Simulation summary

Q: What does r2SCAN+D3(BJ) give for a neutral missing boron atom in HgB₂C₈N₈ (P-3m1) (38-atom cell)?
A: The total magnetic moment per cell is 1 μ_B and the maximum local spin moment is 0.557 μ_B.